[MACE-MPA-0 (machine-learned potential)] Ge3Si3N8 (Cc, monoclinic): lowest zone-center optical phonon frequency (negative if imaginary) = 128.1 1/cm
[vdW-DF-C09] Li2CrF6 (P42/mnm): highest spin moment of any atom = 1.835 μB
[vdW-DF-cx] VSnS4, sheet: computed band gap E_g = 0.00 eV
[PBEsol] CdSnS3 (R32, rhombohedral): lowest zone-center optical phonon frequency (negative if imaginary) = 47.15 1/cm
[PBEsol] PtCoPd6 (R-3m, rhombohedral): computed band gap E_g = 0.00 eV
[PBE+U] EuMnIn4 (Pmma, orthorhombic): volume = 25.0 Å3/atom
[PBEsol] Pb3Si5 (P3m1, trigonal), keeping the Pb3Ge5 lattice: average nearest-neighbour interatomic distance = 2.524 Å, mean first-shell distance ⟨R⟩ for the Si site = 2.438 Å
[revPBE] L12 InPt3 (Pm-3m, cubic): incompressibility = 186 GPa
[PBE] Pb2SSe (R-3m, rhombohedral): lowest zone-center optical phonon frequency (negative if imaginary) = 34.61 1/cm
[PBEsol] Ru7Ir3 (P3m1, trigonal): volume = 13.5 Å3/atom
[PBEsol] LiAuCl2 (Amm2, orthorhombic): ΔE_f = -0.78 eV atom⁻¹
[PBEsol] Sn7Si3 (Imm2, orthorhombic), ε_biax = +2% in the (001) plane: longest Sn bond length in the first coordination shell = 3.145 Å, (001) out-of-plane strain = -2.330 %
[rigid-ion Morse (force field)] spinel Ni2GeO4, ε_biax = -0.75% in the (001) plane: volume = 10.1 Å3/atom
[PBEsol] ScAlN2 (P-3m1, trigonal), sheared by +5.4% between the [1-100] and [0001] axes: average nearest-neighbour interatomic distance = 2.097 Å, shortest Sc–neighbor distance in the first coordination shell = 2.158 Å, longest Sc bond length in the first coordination shell = 2.240 Å
[PW91] cassiterite (SnO2), ε_biax = +3.6% in the (001) plane: computed band gap E_g = 0.70 eV; vs observed: unstrained SnO2 (P42/mnm): band gap = 3.6 eV (bulk)
[MACE-MPA-0 (machine-learned potential)] CrMoC2 (R-3m, rhombohedral), ε_biax = +1% in the (0001) plane: strain energy per atom = 2.695 meV atom⁻¹, ⟨σ_∥⟩ (tension positive) = 4.537 GPa
[r²SCAN] Nb3ZrO8 (Cmmm), +3.6% biaxial strain in the (010) plane: volume = 10.9 Å3/atom
[PBEsol] GaAl2BN4 (P3m1), at 9 GPa: volume = 9.2 Å3/atom
[SevenNet-0 (machine-learned potential)] Ag2CuSn (Pmn21, orthorhombic), pressurized to 20 GPa: volume = 15.4 Å3/atom
[PBE] PbSb2O6 (P-31m, trigonal), pressurized to 6 GPa: volume change = -6.089 %
[PBE] FeCo2Ni (P3m1, trigonal), keeping the IrCo2Ni lattice: c-axis Drude plasma frequency = 5.061 eV, directionally averaged resistivity–mean free path product = 8.193 10⁻¹⁶ Ω m², basal-plane ρλ = 7.208 10⁻¹⁶ Ω m², ρ_0λ along c = 11.27 10⁻¹⁶ Ω m²
[MACE-MPA-0 (machine-learned potential)] Pd2CuSn (Pmm2, orthorhombic): volume = 15.9 Å3/atom
[PET-OMat-S (machine-learned potential)] Ta3GeS4O (P-6m2, hexagonal): elastic stiffness constant C11 = 79.01 GPa, elastic stiffness constant C12 = 91.72 GPa, elastic stiffness constant C13 = 44.95 GPa, elastic stiffness constant C33 = 208.1 GPa, elastic stiffness constant C44 = 42.04 GPa
[PBEsol] NbTi3Si4 (Pmmm, orthorhombic): ΔE_f = -0.57 eV atom⁻¹